DFT results

N12-SX gives the (110) face of HgZnSeTe (Pmn2_1) (7.7-Å-thick slab) a computed band gap of 1.98 eV.